Computed values

compound & space group & system & theory & remark & surface energy [J/m2] \\
\hline
In$_{2}$SnTe(110) surface & I$\bar{4}$2d, tetragonal & - & DFT-r2SCAN & - & 0.38 \\
gamma-TiCu(110) surface & - & - & DFT-r2SCAN & - & 2.01 \\
Bi$_{2}$WO$_{6}$(111) surface & Aea2, orthorhombic & - & DFT-r2SCAN & - & 0.67 \\
CdAl$_{12}$O$_{19}$(10$\bar{1}$0) surface & P6$_{3}$/mmc, hexagonal & - & r2SCAN+rVV10 & - & 2.33 \\
AgGaCr$_{4}$S$_{8}$(311) surface & F$\bar{4}$3m, cubic & - & DFT-r2SCAN & - & 0.73 \\
Fe$_{8}$Ga$_{2}$Si(010) surface & C2/m, monoclinic & - & DFT-r2SCAN & - & 1.97 \\
CuNpS2 & P21/c & (102) surface & DFT-r2SCAN & - & 0.52 \\
Sc2NiAs & P21/m & (001) surface, no spin & DFT-PBEsol & - & 1.38 \\
BeSiSbP(110) surface & Cc, monoclinic & - & DFT-r2SCAN & - & 0.95 \\
MnNi$_{2}$In$_{4}$(001) surface & P4/mmm, tetragonal & - & DFT-r2SCAN & - & 1.13 \\
Rh$_{2}$HfSi(110) surface & Fm$\bar{3}$m, cubic & - & DFT-r2SCAN & - & 1.31 \\
Cu$_{2}$ZnGeTeS$_{3}$(112) surface & P1, triclinic & - & DFT-r2SCAN & may be polar & 0.47 \\
Ba$_{5}$Bi$_{2}$O$_{2}$(100) surface & Cc, monoclinic & - & DFT-r2SCAN & may be polar & 0.38 \\
ordered Cd$_{0.2}$Zn$_{0.8}$Se(001) surface & I$\bar{4}$m2, tetragonal & - & DFT-r2SCAN & - & 0.55 \\
cubic pyrochlore Y$_{2}$Ge$_{2}$O$_{7}$(211) surface & - & - & DFT-r2SCAN & - & 1.81 \\
Mn$_{5}$Ga(111) surface & Cmmm, orthorhombic & - & DFT-r2SCAN & - & 1.66 \\